r2SCAN + spin-orbit coupling run on CaF2 (Pnma), electrons finished: 900 K Seebeck coefficient when doped to 1e+18 carriers per cubic centimeter = -664 uV/K, 900 K Seebeck coefficient when doped to 1e+19 carriers per cubic centimeter = -467 uV/K, 900 K Seebeck coefficient when doped to 1e+20 carriers per cubic centimeter = -278 uV/K, 900 K Seebeck coefficient when doped to 1e+21 carriers per cubic centimeter = -116 uV/K
HSE06 + spin-orbit coupling run on cubic BaLaMgSbO6 (No. 216), n-type conduction finished: 900 K Seebeck coefficient when doped to 1e+18 carriers per cubic centimeter = -657 uV/K, 900 K Seebeck coefficient when doped to 1e+19 carriers per cubic centimeter = -460 uV/K, 900 K Seebeck coefficient when doped to 1e+20 carriers per cubic centimeter = -265 uV/K, 900 K Seebeck coefficient when doped to 1e+21 carriers per cubic centimeter = -90 uV/K